## Ag2CuSn (P2_1/m, monoclinic)
DFT (PBE) results
lattice constant a: 4.967 Å
lattice constant b: 4.660 Å
lattice constant c: 6.185 Å
density: 9.233 g/cm³
mean distance to the nearest neighbour: 2.793 Å
β of the conventional cell: 90.06 °

## PbTi2SnO6 (P4/mmm, tetragonal)
DFT (LDA) results
lattice constant a: 3.880 Å
lattice constant c: 7.759 Å
density: 7.358 g/cm³
mean distance to the nearest neighbour: 2.098 Å